According to DFT-r2SCAN, CrPd4PtP (P4/mmm) has a magnitude of the Cr spin magnetic moment with spin-orbit coupling of 3.42 μ_B and a total spin magnetic moment with spin-orbit coupling of 3.50 μB per formula unit.
According to r2SCAN+U, Cl8K2PbPu (P2/m) has an average net Bader charge per K atom of 0.87 e, an average net Bader charge per Pb atom of 1.37 e, an average net Bader charge per Pu atom of 2.31 e and an average net Bader charge per Cl atom of -0.68 e.